DFT results

adsorbed Pd atom (Pd_ad) on free-standing monolayer 1T-SnSe<sub>2</sub> by HSE (remark: the adatom has sunk in, nearly as a split interstitial; a hybrid suits the metal reservoir poorly; not checked against measurements) => neutral defect formation energy referenced to fcc Pd 0.00 eV